orthorhombic Sb₂Se₃, niobium dopant on an antimony site (Nb_Sb), 4c Wyckoff site, 6 Se neighbors, mean distance 2.95 Å
functional: DD-RSH-CAM
remark: this charge state isn't settled
distance from the Nb atom to its nearest neighbour, Se (charge -2): 2.63 Å
displacement of the Nb atom from the lattice site (charge -2): 0.13 Å
distance from the Nb atom to its nearest neighbour, Se (charge -4): 2.73 Å
displacement of the Nb atom from the lattice site (charge -4): 0.63 Å

MgZn₃Se₄ (P4̄3m, No. 215), niobium dopant on a zinc site (Nb_Zn), ordered alloy
functional: r²SCAN
distance from the Nb atom to its nearest neighbour, Se (charge +3): 2.43 Å
displacement of the Nb atom from the lattice site (charge +3): 0.02 Å
distance from the Nb atom to its nearest neighbour, Se (charge +2): 2.49 Å
displacement of the Nb atom from the lattice site (charge +2): 0.02 Å
distance from the Nb atom to its nearest neighbour, Se (charge +1): 2.56 Å
displacement of the Nb atom from the lattice site (charge +1): 0.01 Å